First-principles data

We ran rev-vdW-DF2 on Ru(PF3)4 adsorbed on Ru(0001) with an O precoverage of 7.5 nm⁻² (supercell area of 1.59 nm²) (remark: an adsorbed state may be short-lived) and found that its shortest bond from adsorbate Ru to surface Ru is 2.71 Å, its shortest F-Ru distance (adsorbate F, surface Ru) is 2.32 Å, its shortest P-Ru distance (adsorbate P, surface Ru) is 2.38 Å, its longest Ru-P bond length in the adsorbate is 2.40 Å and its longest F-P bond length in the adsorbate is 1.67 Å.